Relaxed structures from a DFT study of MoO2Br2 adsorbed on Si-terminated Mo3Si(110) precovered with 11.8 O per nm²

They can include metastable forms and reference structures, such as a clean host or a free molecule. Learned potentials proposed many of the starting structures, and made any amorphous part.

A slab (Br2Mo49O18Si24, net moment 0.4 μB), relaxed in rev-vdW-DF2 with the first 32 atoms held:
93
Lattice="11.9807 0 0 -3.9936 11.2955 0 0 0 25" pbc="T T F"
Si 5.99 0 6
Si 9.984 1.412 6
Si 1.997 2.824 6
Si 5.99 4.236 6
Si -1.997 5.648 6
Si 1.997 7.06 6
Si 5.99 8.472 6
Si -1.997 9.884 6
Mo 0.499 0.706 6.865
Mo 3.494 0.706 6.865
Mo -0.499 3.53 6.865
Mo 8.486 3.53 6.865
Mo 4.493 6.354 6.865
Mo 7.488 6.354 6.865
Mo 0.499 9.178 6.865
Mo 3.494 9.178 6.865
Mo 7.987 0.706 7.729
Mo 5.99 2.118 7.729
Mo 3.994 3.53 7.729
Mo 1.997 4.942 7.729
Mo 0 6.354 7.729
Mo -1.997 7.766 7.729
Mo 7.987 9.178 7.729
Mo 5.99 10.589 7.729
Mo 1.498 2.118 8.594
Mo 10.483 2.118 8.594
Mo 6.489 4.942 8.594
Mo 9.485 4.942 8.594
Mo 2.496 7.766 8.594
Mo 5.491 7.766 8.594
Mo -1.498 10.589 8.594
Mo 1.498 10.589 8.594
Si 3.962 1.446 9.435
Si 0.045 4.212 9.43
Si 3.986 5.652 9.412
Si 7.986 7.083 9.444
Si 11.97 0.018 9.457
Si 7.951 2.822 9.45
Si 0.008 8.42 9.469
Si 4.002 9.905 9.468
Mo 6.468 0.779 10.338
Mo 5.455 3.505 10.289
Mo -1.468 6.383 10.345
Mo 9.419 0.662 10.368
Mo 2.511 3.56 10.407
Mo 1.462 6.315 10.401
Mo -2.517 9.082 10.379
Mo 6.523 9.256 10.424
Mo 9.944 3.492 11.012
Mo -0.02 10.57 10.993
Mo 1.976 0.667 11.124
Mo 6.031 6.429 11.126
Mo 3.975 7.777 11.05
Mo 2.031 9.238 11.141
Mo 8.034 4.985 11.181
Mo -0.028 2.1 11.345
Mo 0.23 4.845 11.992
Mo 3.795 5.144 11.998
Mo 4.471 2.096 12.074
Mo 7.682 10.719 12.087
Mo 7.29 2.053 12.201
Mo -0.511 7.657 12.207
Mo 4.315 10.555 12.16
Mo 8.534 7.824 12.314
Si 6.078 4.306 12.683
Si 2.232 3.363 12.998
Si 2.003 6.75 12.955
O 3.655 7.023 13.009
O 6.508 7.19 13.006
O 0.625 3.075 13.144
Si 6.114 8.799 13.067
O 2.468 10.034 13.095
O -2.466 11.232 13.085
O 11.143 1.124 13.163
Si 9.797 2.077 13.22
O 8.597 5.773 13.172
Si -1.262 10.097 13.219
Si 1.117 10.965 13.235
Si 9.887 4.753 13.276
O 8.52 1.056 13.543
O 2.136 5.074 13.535
O 5.707 1.218 13.614
O -0.787 5.738 13.555
O -1.855 8.565 13.56
O 7.621 9.306 13.616
O 0.971 7.703 13.706
O 4.904 9.508 13.827
O 3.265 2.465 13.937
O 9.804 3.403 14.262
O -0.075 10.546 14.319
Mo 5.162 3.12 14.494
Br 4.278 4.934 15.825
Br 6.966 2.677 16.037

A slab (Br2Mo49O18Si24), relaxed in rev-vdW-DF2 with the first 32 atoms held:
93
Lattice="11.9807 0 0 -3.9936 11.2955 0 0 0 25" pbc="T T F"
Si 5.99 0 6
Si 9.984 1.412 6
Si 1.997 2.824 6
Si 5.99 4.236 6
Si -1.997 5.648 6
Si 1.997 7.06 6
Si 5.99 8.472 6
Si -1.997 9.884 6
Mo 0.499 0.706 6.865
Mo 3.494 0.706 6.865
Mo -0.499 3.53 6.865
Mo 8.486 3.53 6.865
Mo 4.493 6.354 6.865
Mo 7.488 6.354 6.865
Mo 0.499 9.178 6.865
Mo 3.494 9.178 6.865
Mo 7.987 0.706 7.729
Mo 5.99 2.118 7.729
Mo 3.994 3.53 7.729
Mo 1.997 4.942 7.729
Mo 0 6.354 7.729
Mo -1.997 7.766 7.729
Mo 7.987 9.178 7.729
Mo 5.99 10.589 7.729
Mo 1.498 2.118 8.594
Mo 10.483 2.118 8.594
Mo 6.489 4.942 8.594
Mo 9.485 4.942 8.594
Mo 2.496 7.766 8.594
Mo 5.491 7.766 8.594
Mo -1.498 10.589 8.594
Mo 1.498 10.589 8.594
Si 3.974 1.421 9.406
Si 7.965 2.828 9.419
Si 0.046 4.207 9.449
Si 3.998 5.641 9.447
Si 0.007 0.011 9.461
Si 7.971 7.077 9.479
Si 0.026 8.43 9.473
Si 3.968 9.911 9.491
Mo 6.526 0.765 10.331
Mo 5.468 3.499 10.269
Mo -1.463 6.367 10.313
Mo 9.458 0.65 10.362
Mo 2.554 3.553 10.354
Mo 1.47 6.301 10.352
Mo -2.537 9.09 10.377
Mo 6.499 9.246 10.428
Mo 9.959 3.513 11.014
Mo -0.025 10.575 11.016
Mo 5.984 6.371 11.145
Mo 3.95 7.783 11.055
Mo 1.994 0.69 11.176
Mo 8.009 4.982 11.2
Mo 0.001 2.142 11.308
Mo 1.975 9.222 11.338
Mo 4.496 2.004 11.977
Mo 7.585 2.172 12.017
Mo 0.409 4.894 12.065
Mo -0.588 7.71 12.106
Mo 7.635 10.734 12.086
Mo 3.647 4.974 12.163
Mo 4.36 10.613 12.188
Mo 8.466 7.82 12.291
Si 6.005 4.171 12.67
Si 2.073 6.872 12.856
O 3.735 6.988 12.982
O 6.456 7.171 13.022
Si 2.41 2.771 13.071
O 0.786 3.097 13.059
O 8.614 5.82 13.142
Si 6.057 8.78 13.082
O 2.478 10.344 13.134
O -2.527 11.183 13.106
O 11.187 1.192 13.175
Si 9.964 4.871 13.224
O 1.193 8.167 13.234
Si -1.317 10.056 13.219
Si 9.897 2.204 13.27
Si 1.016 11.073 13.346
O 8.548 1.226 13.525
O 1.9 5.374 13.531
O -0.755 5.924 13.5
O -1.907 8.519 13.534
O 7.57 9.297 13.6
O 5.267 1.339 13.826
O 4.861 9.516 13.851
O 9.931 3.551 14.272
O -0.16 10.453 14.352
O 2.925 2.616 14.649
Mo 4.729 3.251 14.555
Br 4.319 5.353 15.719
Br 6.698 2.872 15.96

A slab (Br2Mo49O18Si24), relaxed in rev-vdW-DF2 with the first 32 atoms held:
93
Lattice="11.9807 0 0 -3.9936 11.2955 0 0 0 25" pbc="T T F"
Si 5.99 0 6
Si 9.984 1.412 6
Si 1.997 2.824 6
Si 5.99 4.236 6
Si -1.997 5.648 6
Si 1.997 7.06 6
Si 5.99 8.472 6
Si -1.997 9.884 6
Mo 0.499 0.706 6.865
Mo 3.494 0.706 6.865
Mo -0.499 3.53 6.865
Mo 8.486 3.53 6.865
Mo 4.493 6.354 6.865
Mo 7.488 6.354 6.865
Mo 0.499 9.178 6.865
Mo 3.494 9.178 6.865
Mo 7.987 0.706 7.729
Mo 5.99 2.118 7.729
Mo 3.994 3.53 7.729
Mo 1.997 4.942 7.729
Mo 0 6.354 7.729
Mo -1.997 7.766 7.729
Mo 7.987 9.178 7.729
Mo 5.99 10.589 7.729
Mo 1.498 2.118 8.594
Mo 10.483 2.118 8.594
Mo 6.489 4.942 8.594
Mo 9.485 4.942 8.594
Mo 2.496 7.766 8.594
Mo 5.491 7.766 8.594
Mo -1.498 10.589 8.594
Mo 1.498 10.589 8.594
Si 0.035 4.238 9.405
Si 4.028 5.633 9.446
Si 0.007 8.438 9.444
Si 0.032 0.003 9.457
Si 3.952 1.451 9.461
Si 7.899 2.838 9.472
Si 7.975 7.008 9.527
Si 3.992 9.907 9.452
Mo 6.464 0.735 10.32
Mo 9.412 0.671 10.309
Mo 1.502 6.348 10.333
Mo -1.45 6.379 10.336
Mo -2.518 9.136 10.323
Mo 6.546 9.231 10.323
Mo 5.43 3.506 10.418
Mo 2.505 3.594 10.403
Mo 9.956 3.505 10.978
Mo 0.007 10.538 11.03
Mo -0.049 2.054 11.111
Mo 4.077 7.841 11.064
Mo 2.044 9.16 11.133
Mo 2.041 0.655 11.336
Mo 8.026 4.851 11.411
Mo 6.023 6.434 11.38
Mo 0.295 4.896 11.95
Mo 3.444 5.315 12.022
Mo 7.517 10.684 12.05
Mo 7.47 1.974 12.113
Mo -0.364 7.673 12.093
Mo 8.64 7.687 12.081
Mo 4.593 10.685 12.121
Mo 4.495 1.963 12.178
Si 1.96 3.125 12.78
Si 5.712 4.048 13.019
O 11.424 1.308 13.074
O 8.881 5.796 13.114
O 6.855 7.435 13.126
O -2.665 10.864 13.095
O 2.611 1.683 13.191
Si 9.997 2.143 13.159
O 7.309 3.807 13.237
O 5.2 5.602 13.151
Si 5.558 8.453 13.221
Si -1.302 9.928 13.197
Si 1.213 10.782 13.239
O 2.518 9.684 13.366
O 5.929 0.95 13.458
O 8.766 1.054 13.488
Si 10.203 4.849 13.453
O -1.855 8.388 13.527
O 6.131 9.986 13.503
Si 2.984 7.957 13.579
O 2.646 6.26 13.723
O 4.656 3.13 13.841
O 1.124 4.082 13.851
Mo 0.687 6.074 14.131
O -0.087 10.433 14.248
O 9.989 3.391 14.259
O 4.433 8.141 14.394
Br 1.472 8.057 15.611
Br -1.297 5.948 15.69

A slab (Br2Mo49O18Si24), relaxed in rev-vdW-DF2 with the first 32 atoms held:
93
Lattice="11.9807 0 0 -3.9936 11.2955 0 0 0 25" pbc="T T F"
Si 5.99 0 6
Si 9.984 1.412 6
Si 1.997 2.824 6
Si 5.99 4.236 6
Si -1.997 5.648 6
Si 1.997 7.06 6
Si 5.99 8.472 6
Si -1.997 9.884 6
Mo 0.499 0.706 6.865
Mo 3.494 0.706 6.865
Mo -0.499 3.53 6.865
Mo 8.486 3.53 6.865
Mo 4.493 6.354 6.865
Mo 7.488 6.354 6.865
Mo 0.499 9.178 6.865
Mo 3.494 9.178 6.865
Mo 7.987 0.706 7.729
Mo 5.99 2.118 7.729
Mo 3.994 3.53 7.729
Mo 1.997 4.942 7.729
Mo 0 6.354 7.729
Mo -1.997 7.766 7.729
Mo 7.987 9.178 7.729
Mo 5.99 10.589 7.729
Mo 1.498 2.118 8.594
Mo 10.483 2.118 8.594
Mo 6.489 4.942 8.594
Mo 9.485 4.942 8.594
Mo 2.496 7.766 8.594
Mo 5.491 7.766 8.594
Mo -1.498 10.589 8.594
Mo 1.498 10.589 8.594
Si 0.032 4.226 9.432
Si 0.029 0.016 9.492
Si 3.958 1.433 9.472
Si 7.949 2.824 9.458
Si 4 5.66 9.459
Si 7.983 7.063 9.477
Si 0.012 8.438 9.467
Si 3.995 9.88 9.492
Mo 9.418 0.668 10.348
Mo 6.474 0.79 10.341
Mo 5.436 3.519 10.295
Mo 2.52 3.573 10.324
Mo 1.462 6.307 10.302
Mo -1.476 6.386 10.332
Mo 6.516 9.239 10.345
Mo -2.52 9.123 10.369
Mo 10.009 3.498 11.011
Mo -0.006 10.548 11.03
Mo -0.003 2.084 11.237
Mo 8.057 4.91 11.192
Mo 6.037 6.297 11.18
Mo 4.013 7.697 11.191
Mo 2.047 9.257 11.19
Mo 2.033 0.617 11.345
Mo 0.441 4.936 12.049
Mo 4.519 2.117 12.127
Mo 8.524 7.606 12.122
Mo 7.474 10.67 12.143
Mo 7.374 2.078 12.166
Mo 3.562 4.972 12.151
Mo -0.556 7.572 12.211
Mo 4.462 10.632 12.161
Si 1.888 2.948 12.743
Si 6.076 4.196 12.74
Si 1.867 7.21 12.701
Si 5.93 8.55 12.708
O 8.695 5.7 13.109
O -2.643 10.919 13.12
O 11.32 1.254 13.165
O 2.795 1.682 13.241
Si 9.913 2.135 13.191
O 3.419 6.835 13.193
O 6.687 7.192 13.209
O 2.609 10.009 13.195
Si 10.038 4.758 13.267
Si -1.298 9.947 13.262
Si 1.236 10.95 13.255
O 8.636 1.094 13.506
O 5.775 1.203 13.55
O 4.665 3.841 13.566
O 1.975 4.385 13.568
O -0.713 5.816 13.608
O -1.919 8.432 13.58
O 6.014 9.936 13.613
O 9.931 3.427 14.28
O -0.022 10.425 14.255
O -3.012 10.415 15.905
Br 1.182 2.493 16.17
Br 9.89 0.318 16.648
Mo 0.299 0.358 16.837
O 0.732 0.07 18.442

A slab (Br2Mo49O18Si24), relaxed in rev-vdW-DF2 with the first 32 atoms held:
93
Lattice="11.9807 0 0 -3.9936 11.2955 0 0 0 25" pbc="T T F"
Si 5.99 0 6
Si 9.984 1.412 6
Si 1.997 2.824 6
Si 5.99 4.236 6
Si -1.997 5.648 6
Si 1.997 7.06 6
Si 5.99 8.472 6
Si -1.997 9.884 6
Mo 0.499 0.706 6.865
Mo 3.494 0.706 6.865
Mo -0.499 3.53 6.865
Mo 8.486 3.53 6.865
Mo 4.493 6.354 6.865
Mo 7.488 6.354 6.865
Mo 0.499 9.178 6.865
Mo 3.494 9.178 6.865
Mo 7.987 0.706 7.729
Mo 5.99 2.118 7.729
Mo 3.994 3.53 7.729
Mo 1.997 4.942 7.729
Mo 0 6.354 7.729
Mo -1.997 7.766 7.729
Mo 7.987 9.178 7.729
Mo 5.99 10.589 7.729
Mo 1.498 2.118 8.594
Mo 10.483 2.118 8.594
Mo 6.489 4.942 8.594
Mo 9.485 4.942 8.594
Mo 2.496 7.766 8.594
Mo 5.491 7.766 8.594
Mo -1.498 10.589 8.594
Mo 1.498 10.589 8.594
Si 3.951 1.419 9.442
Si 7.955 2.808 9.404
Si 0.055 4.191 9.448
Si 0.007 0.02 9.467
Si 3.997 5.648 9.502
Si 7.975 7.059 9.458
Si 0.008 8.419 9.459
Si 3.958 9.87 9.484
Mo 5.473 3.491 10.249
Mo 9.438 0.649 10.334
Mo 6.485 0.746 10.35
Mo 1.49 6.306 10.301
Mo -1.453 6.351 10.316
Mo -2.522 9.104 10.338
Mo 2.57 3.559 10.379
Mo 6.51 9.244 10.403
Mo 9.969 3.479 10.999
Mo -0.055 10.534 11.032
Mo 8.033 4.927 11.136
Mo 5.993 6.412 11.178
Mo 3.986 7.812 11.215
Mo 1.948 0.656 11.289
Mo 0.008 2.111 11.335
Mo 1.879 9.214 11.304
Mo 7.58 2.147 12.004
Mo 0.395 4.917 12.035
Mo 8.539 7.565 12.038
Mo 4.554 2.031 12.064
Mo 4.26 10.646 12.069
Mo 3.688 4.964 12.243
Mo -0.605 7.626 12.157
Mo 7.482 10.662 12.177
Si 6.072 4.174 12.598
Si 2.1 6.884 12.733
O 2.732 1.557 12.936
Si 6.079 8.701 13.007
O 11.194 1.208 13.145
O 0.723 3.175 13.118
O 8.633 5.696 13.081
O 6.673 7.18 13.085
O 4.443 8.739 13.126
O 2.427 10.356 13.127
O -2.682 10.929 13.103
Si 9.995 4.789 13.231
Si 9.867 2.168 13.267
O 1.192 8.114 13.272
Si -1.405 9.9 13.254
Si 2.356 3.123 13.354
Si 0.952 11.06 13.391
O 8.544 1.151 13.51
O 1.888 5.437 13.534
O -0.759 5.875 13.531
O -2.022 8.388 13.553
O 6.864 9.808 13.903
O 5.202 1.295 14.007
O 9.913 3.49 14.295
O -0.231 10.365 14.344
Mo 4.841 3.266 14.5
O 2.997 3.065 14.898
Br 4.556 5.769 14.941
Br 6.789 3.174 15.957

A slab (Mo48O16Si24), relaxed in rev-vdW-DF2 with the first 32 atoms held:
88
Lattice="11.9807 0 0 -3.9936 11.2955 0 0 0 25" pbc="T T F"
Si 5.99 0 6
Si 9.984 1.412 6
Si 1.997 2.824 6
Si 5.99 4.236 6
Si -1.997 5.648 6
Si 1.997 7.06 6
Si 5.99 8.472 6
Si -1.997 9.884 6
Mo 0.499 0.706 6.865
Mo 3.494 0.706 6.865
Mo -0.499 3.53 6.865
Mo 8.486 3.53 6.865
Mo 4.493 6.354 6.865
Mo 7.488 6.354 6.865
Mo 0.499 9.178 6.865
Mo 3.494 9.178 6.865
Mo 7.987 0.706 7.729
Mo 5.99 2.118 7.729
Mo 3.994 3.53 7.729
Mo 1.997 4.942 7.729
Mo 0 6.354 7.729
Mo -1.997 7.766 7.729
Mo 7.987 9.178 7.729
Mo 5.99 10.589 7.729
Mo 1.498 2.118 8.594
Mo 10.483 2.118 8.594
Mo 6.489 4.942 8.594
Mo 9.485 4.942 8.594
Mo 2.496 7.766 8.594
Mo 5.491 7.766 8.594
Mo -1.498 10.589 8.594
Mo 1.498 10.589 8.594
Si 3.959 1.419 9.433
Si 7.951 2.81 9.423
Si 0.005 8.411 9.449
Si 0.028 0.027 9.503
Si 0.044 4.209 9.458
Si 4.009 5.665 9.476
Si 7.965 7.051 9.478
Si 3.972 9.871 9.478
Mo 5.479 3.503 10.245
Mo 6.488 0.746 10.348
Mo 9.455 0.663 10.332
Mo 2.551 3.568 10.343
Mo 1.476 6.323 10.302
Mo -1.474 6.356 10.321
Mo -2.528 9.104 10.345
Mo 6.523 9.241 10.416
Mo 9.96 3.497 11.009
Mo -0.093 10.53 10.98
Mo 7.981 4.897 11.184
Mo 5.981 6.374 11.223
Mo 3.996 7.807 11.222
Mo 1.89 9.234 11.296
Mo 1.998 0.66 11.39
Mo -0.007 2.152 11.36
Mo 4.598 1.974 11.996
Mo 7.487 2.138 12.047
Mo 4.294 10.638 12.044
Mo 0.414 4.969 12.072
Mo 3.595 4.953 12.109
Mo 8.545 7.571 12.061
Mo -0.611 7.657 12.143
Mo 7.499 10.674 12.19
Si 5.923 4.095 12.715
Si 2.115 6.981 12.729
Si 2.309 3.071 12.9
Si 6.101 8.7 13.019
O 11.181 1.222 13.145
O 8.631 5.702 13.096
O 6.664 7.172 13.124
O 4.467 8.739 13.132
O 2.498 10.323 13.099
O 2.881 1.57 13.194
O 0.701 3.213 13.194
Si 9.994 4.794 13.239
O 1.155 8.183 13.246
O -2.667 10.977 13.151
Si 1.066 11.148 13.221
Si 9.841 2.175 13.256
Si -1.347 9.977 13.259
O 8.533 1.156 13.525
O -0.761 5.886 13.543
O 2.018 5.579 13.574
O -1.951 8.463 13.569
O 6.881 9.815 13.912
O 9.896 3.491 14.296
O -0.102 10.486 14.252
